- tetragonal trimanganese tetraoxide in I41/a, neutral manganese vacancy (site 2 of 2), 28-atom host supercell: DFT-PBEsol total spin magnetic moment of the cell 5 μ_B, max. atomic spin moment ms 3.595 μ_B
- In2Ga4PAs5 in Cm, neutral As vacancy (site 5 of 5), 36-atom cell: DFT (r2SCAN) (remark: doubtful) total spin magnetic moment of the cell 0.445 μ_B, max. atomic spin moment ms 0.046 μ_B
- rhombohedral potassium niobium oxide in R3m, lead-for-niobium substitution, substitution level 1/7: AM05 total spin magnetic moment of the cell 0.999 μ_B, max. atomic spin moment ms 0.072 μ_B
- tetragonal Na5LaW4O16 in I41/a, mercury-for-sodium substitution (6-fold site), substitution level 1/10: DFT-PBEsol total spin magnetic moment of the cell 1 μ_B, max. atomic spin moment ms 0.266 μ_B
- ScTaO4 in P2/m, neutral Sc vacancy, 24-atom cell: rVV10 total spin magnetic moment of the cell 3 μ_B, max. atomic spin moment ms 0.263 μ_B
- tetragonal Mg3Ga2Si3N8 in P-4, nickel-for-gallium substitution (site 1 of 2), substitution level 1/4: N12 total spin magnetic moment of the cell 2.999 μ_B, max. atomic spin moment ms 1.520 μ_B
- rhombohedral YInSe2 in R-3m, hafnium-for-yttrium substitution, substitution level 1/7: DFT-PBEsol (remark: doubtful) total spin magnetic moment of the cell 0.316 μ_B, max. atomic spin moment ms 0.058 μ_B
- orthorhombic ordered MgS0.25Te0.75 in Pmm2, arsenic-for-sulfur substitution, substitution level 1/4: DFT-PBEsol total spin magnetic moment of the cell 1 μ_B, max. atomic spin moment ms 0.386 μ_B
- HP-bismuth(III) oxide in P31c, palladium-for-bismuth substitution (5-fold site), Pd doping level: 12.5%: DFT (LDA) total spin magnetic moment of the cell 1 μ_B, max. atomic spin moment ms 0.482 μ_B
- RaSrHfSnO6 in F-43m, Bi substituting for Hf, 1 in 4: DFT (r2SCAN) total spin magnetic moment of the cell 0.993 μ_B, max. atomic spin moment ms 0.208 μ_B
- fergusonite lanthanum niobate in C2/c, selenium-for-niobium substitution, substitution level 1/4: r²SCAN+rVV10 total spin magnetic moment of the cell 1 μ_B, max. atomic spin moment ms 0.275 μ_B
- monoclinic ordered In0.6Al0.4P0.8Sb0.2 in Cm, neutral indium vacancy (site 3 of 3), 30-atom host supercell: optB86b-vdW (remark: doubtful) total spin magnetic moment of the cell 1.001 μ_B
- monoclinic CdC4N2H4Cl2 in C2/m, tellurium-for-chlorine substitution, substitution level 1/4: DFT-PBEsol total spin magnetic moment of the cell 1 μ_B, max. atomic spin moment ms 0.486 μ_B
- monoclinic titanium trisulfide in P21/m, germanium-for-sulfur substitution (site 2 of 3), substitution level 1/24: DFT (LDA) total spin magnetic moment of the cell 0.003 μ_B, max. atomic spin moment ms 0.001 μ_B
- Ac2MnNiO6 in C2/m, Zn substituting for Mn, 1 in 4: r²SCAN+rVV10 total spin magnetic moment of the cell 15 μ_B, max. atomic spin moment ms 2.809 μ_B
- orthorhombic ordered W0.25Mo0.75SSe in Imm2, arsenic-for-sulfur substitution (next to 2 Mo and 1 W), As doping level: 12.5%: r²SCAN+rVV10 (remark: doubtful: the moment doesn't fit the electron count, so bands are partly filled on this k-mesh) total spin magnetic moment of the cell 0.567 μ_B, max. atomic spin moment ms 0.106 μ_B